DFT results

Compound	Space group	Functional	Result
AcMo(BO3)2	#148	r²SCAN+U shifted to the HSE06 gap	refractive index at 589 nm (E ⊥ c) 1.94; n (E ∥ c, λ = 589 nm) 1.86
CaCuF5	#14	r²SCAN shifted to the HSE06 gap	index of refraction for 589 nm light polarized perpendicular to the bc-plane 1.61; refractive index along the b axis at 589 nm 1.62; n (E ∥ c, λ = 589 nm) 1.74